Simulation summary

compound	symmetry	functional	MLIP-relaxed volume [Å^3/atom]	ML-potential energy of formation for structures optimised with the same potential [eV/atom]	ML-potential decomposition energy (negative if stable, all structures relaxed with the same potential) [meV per atom]
monoclinic CrSn3P4	P21, #4	the learned potential PET-OMATPES, at its own relaxed structure and not DFT's	23.44	-0.159	55
Ba2C3	Immm	the learned potential PET-MAD, at its own relaxed structure and not DFT's	23.11	-0.170	-59
triclinic Nb3Cr2In	P-1, #2	the learned potential PET-OMATPES, at its own relaxed structure and not DFT's	16.63	0.038	82
MgRuSb	P4/nmm	the learned potential PET-MAD, at its own relaxed structure and not DFT's	19.47	-0.355	-22
monoclinic Sr2WO4S	P21/c, #14	the learned potential PET-MAD, at its own relaxed structure and not DFT's	18.48	-2.664	134
monoclinic Be3P4	P21, #4	the learned potential PET-MAD, at its own relaxed structure and not DFT's	16.10	-0.286	91
cubic YIn3O6	Ia-3, #206	the learned potential PET-MAD, at its own relaxed structure and not DFT's	13.58	-2.325	39
Cu3MoO3	P63/mcm	the learned potential PET-MAD, at its own relaxed structure and not DFT's	11.91	-0.564	620